Calculated properties

With rev-vdW-DF2, we obtain for the reaction Si(CH3)2* → SiCH3* + CH3* on Al/Cu-terminated η2-CuAl(001) (axes b < c < a) (remark: not checked against measurements) a ΔE_r (each adsorbed species calculated separately) of -0.33 eV.
With rev-vdW-DF2, we obtain for acac loss from adsorbed Ir(C2H4)(acac), giving Ir(C2H4)* + acac*, on Ir(100) (acac: acetylacetonate) (remark: this method puts whole depositions too far uphill) a ΔE_r (each adsorbed species calculated separately) of -0.17 eV.
Calculations on the reaction N2H4* → 2 NH2* on Ru(10-15) precovered with 1.8 PhEt per nm² (1.69 nm² cell, PhEt: ethylbenzene) with rev-vdW-DF2 (remark: not checked against measurements) yield a ΔE_r (each adsorbed species calculated separately) of -2.60 eV.
With r2SCAN+rVV10//rev-vdW-DF2, we obtain for Al(CH3)3I* dissociation into Al(CH3)2I* and CH3* on Mo(111) (remark: this method puts whole depositions too far uphill) a ΔE_r (each adsorbed species calculated separately) of -1.83 eV.
With ωB97M-V//r2SCAN+rVV10, we obtain for the ligand transfer F* + NbCl5 → Cl* + NbFCl4, which hands Cl to a top Hf atom (originally bonded to 5 F and 3 O) on fluorinated m-HfO2(-111) with 18.3 F/nm² (1.31 nm^2 surface supercell) (remark: not checked against measurements; the product has a lower form; the starting site has a lower form; the surface is metastable, as it has a lower form) a reaction energy from the deepest bound state found to the separated products of 1.85 eV.
With RPBE//rev-vdW-DF2, we obtain for the reaction Hf(NH)I3* → Hf(NH)I2* + I* on Hf/N-terminated HfN(100) (remark: this method puts whole depositions too far uphill) a ΔE_r (each adsorbed species calculated separately) of 0.24 eV.
Calculations on Al(CH3)3I* + ZrI3* → Al(CH3)2I* + Zr(CH3)I3* over Al-terminated ZrAl3(110) in the D0_23 structure with RPBE//rev-vdW-DF2 (remark: this method puts whole depositions too far uphill; an adsorbate has partly split) yield a ΔE_r (each adsorbed species calculated separately) of -0.25 eV.
With optB88-vdW//rev-vdW-DF2, we obtain for F* + NH3* → HF* + NH2* on Al-terminated Ni2Al3(10-11) (remark: not checked against measurements) a ΔE_r (each adsorbed species calculated separately) of 1.26 eV.
Calculations on the reaction MoCl4* + SiCl3* → MoCl3* + SiCl4* on Mo/Si-terminated tetragonal MoSi2(110) with r2SCAN+rVV10//rev-vdW-DF2 (remark: this method puts whole depositions too far uphill) yield a ΔE_r (each adsorbed species calculated separately) of 0.80 eV.
With r2SCAN+rVV10//rev-vdW-DF2, we obtain for adsorbed CH2NH → adsorbed CH2N + adsorbed H on θ-CuAl2(101) with Al/Cu termination (remark: not checked against measurements) a ΔE_r (each adsorbed species calculated separately) of -0.01 eV.
With RPBE//rev-vdW-DF2, we obtain for the reaction SiH2I* → SiH2* + I* on Si-terminated HfSi(210) (axes b < c < a) (remark: not checked against measurements) a ΔE_r (each adsorbed species calculated separately) of -0.30 eV.
With r2SCAN+rVV10//rev-vdW-DF2, we obtain for SiH2I2* → SiH2I* + I* on Si-terminated IrSi(011) (b < a < c) with 19.1 Ir nm⁻² preadsorbed (cell cross-section 1.57 nm^2) (remark: not checked against measurements; it may split as it lands; the surface itself rearranges; an adsorbed state may be short-lived) a ΔE_r (each adsorbed species calculated separately) of -2.04 eV.
With r2SCAN+rVV10, we obtain for the reaction BH2* + H* → BH* + H2(g) (elimination from an adsorbed fragment; the group's H leaves with the other site's H, and its B atom bonds to that site) at two bonded surface atoms (Ge-BH2 and Ge-H) on otherwise H-covered Ge(110) (1.36 nm² cell) (remark: not checked against measurements; other bonds change too) an energy of reaction to the separated products of 1.58 eV.
With rev-vdW-DF2, we obtain for the reaction Ti(N(CH3)2)2Cl2* + H* → Ti(N(CH3)2)2Cl* + HCl* on Si-terminated C49-TiSi2(021) (axes a < c < b) (remark: this method puts whole depositions too far uphill) a ΔE_r (each adsorbed species calculated separately) of 1.26 eV.
With rev-vdW-DF2, we obtain for the loss of one H atom from adsorbed HCOO to the Pt(111) surface, leaving CO2* and H* (remark: not checked against measurements) a ΔE_r (each adsorbed species calculated separately) of -0.35 eV.
Calculations on splitting of chemisorbed CH3CCH into adsorbed CH2CCH and a hydrogen adatom on Al-terminated NiAl(100) with RPBE//rev-vdW-DF2 (remark: not checked against measurements) yield a ΔE_r (each adsorbed species calculated separately) of -0.11 eV.
Calculations on the reaction WF5* → WF4* + F* (further dissociation; following WF6 → WF5* + F*; the grafted W is bonded to two O of the surface) on monoclinic-phase ZrO2(-111) with no adsorbates (periodic surface cell, 1.33 nm²) with RPBE//r2SCAN+rVV10 (remark: not checked against measurements) yield a reaction energy of -0.07 eV and a ΔE_rxn, product at the best site found of -0.95 eV.
Calculations on the etch step (*O)2SiF2 + HF(g) + H2O(g) → (*O)SiF3 + *OH + H2O(g) (HF breaking the Si-O back bond, with H2O as the proton's relay; once the site has reacted with 1 HF) on a-SiO2 slab carrying 1.4 free OH per nm² of surface (cleavage of the 1.61 Å bond of the Si initially coordinated by F at 1.58 and 1.58 Å and O at 1.59 and 1.61 Å, cell area 1.45 nm²) with HSE06-D3(BJ)//r2SCAN+rVV10 with a ωB97M-V cluster correction (remark: not checked against measurements; one patch of a glass that a learned potential made; one site of one small amorphous model; other bonds change too; the surface is metastable, as it has a lower form) yield a reaction energy ΔE_r (free reactants → free products) of -0.87 eV and a desorption energy of the gas-phase product of 0.55 eV.
With RPBE//rev-vdW-DF2, we obtain for the reaction CHCCHCHO* → CHCCHCO* + H* on Rh(100) (remark: not checked against measurements) a ΔE_r (each adsorbed species calculated separately) of -0.10 eV.
With rev-vdW-DF2//r2SCAN+rVV10, we obtain for the reaction AlCH3(g) + NH2* → NH(AlH(CH3))* (insertion in a surface bond) at a surface Al atom on H/AlN(0001), with the reaction site excluded from the H coverage (θ_H = 0.75 ML, neighbouring Al site occupied by H, cell area 1.00 nm²) (remark: not checked against measurements; the surface rearranged as it relaxed) an energy change on going from the separated reactants to the product of -3.21 eV.
Calculations on the reaction [CH3][N]1[Si]2[N]([CH3])[C]12[CH3]* → cyclo[C(CH3)N(CH3)SiN(CH3)]* on Ni/Si-terminated NiSi(010) (axes b < a < c) with RPBE//rev-vdW-DF2 (remark: not checked against measurements) yield a ΔE_r (each adsorbed species calculated separately) of 0.86 eV.
With r2SCAN+rVV10//rev-vdW-DF2, we obtain for AlH(CH3)2* → AlH(CH3)* + CH3* on Al/Sc-terminated Al3Sc(111) with 10.3 Sc/nm² preadsorbed (cell cross-section 1.16 nm^2) (remark: this method puts whole depositions too far uphill; the program warned about an electronic state; it may split as it lands; may include the slab's own magnetism; an adsorbed state may be short-lived) a ΔE_r (each adsorbed species calculated separately) of -0.18 eV.
With optB88-vdW//rev-vdW-DF2, we obtain for AlH(CH3)2Cl* → AlH(CH3)Cl* + CH3* on Al/Ru-terminated RuAl(110) (remark: this method puts whole depositions too far uphill) a ΔE_r (each adsorbed species calculated separately) of -0.71 eV.
With optB88-vdW//rev-vdW-DF2, we obtain for the reaction Zr(CH3O)(MeCp)(CH3)* → Zr(CH3O)(MeCp)* + CH3* on Si-terminated ZrSi2(021) (axes c < a < b) (remark: this method puts whole depositions too far uphill) a ΔE_r (each adsorbed species calculated separately) of -1.00 eV.
Calculations on Ta(CH<sub>3</sub>O)<sub>4</sub>N* → Ta(CH<sub>3</sub>O)<sub>4</sub>* + N* on ε-TaN(10-11) (N-terminated) with r2SCAN+rVV10//rev-vdW-DF2 (remark: this method puts whole depositions too far uphill) yield a ΔE_r (each adsorbed species calculated separately) of -0.11 eV.
Calculations on the surface reaction SiHCl3* → SiHCl2* + Cl* over Si-terminated CoSi2(111) with a preadsorbed ethylcyclopentadienyl density of 3.4 per nm² (cell cross-section 1.49 nm^2) with RPBE//rev-vdW-DF2 (remark: not checked against measurements; the layer rearranges into a lower form than its reference; the layer has a lower arrangement that the search missed) yield a ΔE_r (each adsorbed species calculated separately) of 1.06 eV.
Calculations on the reaction AlH(CH3)2* → Al(CH3)2* + H* on Al/Co-terminated CoAl(110) precovered with 6.6 Cl per nm² (0.91 nm² cell) with RPBE//rev-vdW-DF2 (remark: this method puts whole depositions too far uphill) yield a ΔE_r (each adsorbed species calculated separately) of -0.65 eV.
Calculations on the surface reaction Si2H6(ads) → SiH3SiH2(ads) + H(ads) on Co/Si-terminated CoSi(100) with 13.7 Si adatoms per nm² (cell cross-section 1.17 nm^2) with optB88-vdW//rev-vdW-DF2 (remark: not checked against measurements) yield a ΔE_r (each adsorbed species calculated separately) of -1.09 eV.
With optB88-vdW//rev-vdW-DF2, we obtain for the reaction Ti(CH3CH(CH2)CH3)CpCl2* → TiCpCl2* + CH3CH(CH2)CH3* on Al-terminated γ-TiAl(110) (remark: this method puts whole depositions too far uphill) a ΔE_r (each adsorbed species calculated separately) of -0.64 eV.
With rev-vdW-DF2, we obtain for the reaction Ti(NH2)Cp2* + H* → Ti(NH2)(Cp)* + CpH* on N/Ti-terminated TiN(100) (remark: this method puts whole depositions too far uphill) a ΔE_r (each adsorbed species calculated separately) of 0.25 eV.
Calculations on the reaction I* + H* → HI(g) (recombinative desorption) at two top atoms that face each other across a trough (Si-I and Ge-H) on otherwise H-terminated Si(110) (periodic surface cell, 1.25 nm²) with r2SCAN+rVV10 (remark: not checked against measurements) yield an energy of reaction to the separated products of 2.89 eV.